Calculated properties

## HgPdSi2 [Cmcm]
r2SCAN results
electronic density of states near the Fermi level (within about 0.2 eV): 0.434 states/eV per atom

## rock-salt aluminum arsenide
MS2 results
electronic density of states near the Fermi level (within about 0.2 eV): 0.374 states/eV per atom
average Fermi velocity: 7.302 10⁵ m/s
total energy with respect to the P63/mmc structure: 47.92 meV atom⁻¹

## hcp lithium, +1.8% shear strain between [11-20] and [1-100]
PBE results
electronic density of states near the Fermi level (within about 0.2 eV): 0.488 states/eV per atom
average Fermi velocity: 7.614 10⁵ m/s
ΔE vs. the undeformed cell: 0.161 meV atom⁻¹
tangential stress: 0.124 GPa

## LaLiNi [P-62m]
PBEsol results
electronic density of states near the Fermi level (within about 0.2 eV): 0.626 states/eV per atom

## Fe5Pd [P-6m2], on the lattice of PdNi5
PBE results
electronic density of states near the Fermi level (within about 0.2 eV): 1.233 states/eV per atom
spin polarization near EF: -69.23 %
maximum site-projected spin moment: 2.626 μ_B

## BaLaAl2Ge2 [Pmm2]
LDA results
electronic density of states near the Fermi level (within about 0.2 eV): 0.425 states/eV per atom

## NbO6Sr2Ti [P4/mmm], -0.8% uniaxial strain along [001]
PBEsol results
electronic density of states near the Fermi level (within about 0.2 eV): 0.192 states/eV per atom
ΔE vs. the undeformed cell: 0.817 meV atom⁻¹
longitudinal stress in uniaxial tension (+) or compression (−): -2.693 GPa

## Hf2Nb3N5 [R-3m]
PBEsol results
electronic density of states near the Fermi level (within about 0.2 eV): 0.390 states/eV per atom

## AuCoIn [P6_3/mmc]
PBE results
electronic density of states near the Fermi level (within about 0.2 eV): 0.962 states/eV per atom
spin polarization near EF: -49.48 %
maximum site-projected spin moment: 0.799 μ_B

## iron(III) sulfide (Fe2S3) [R-3c]
PBEsol results
remark: doubtful
electronic density of states near the Fermi level (within about 0.2 eV): 0.368 states/eV per atom

## Al2CoIr [Fm-3m]
LDA results
electronic density of states near the Fermi level (within about 0.2 eV): 0.426 states/eV per atom
average Fermi velocity: 3.518 10⁵ m/s

## Cu3InO2 [R-3m]
PBEsol results
electronic density of states near the Fermi level (within about 0.2 eV): 0.076 states/eV per atom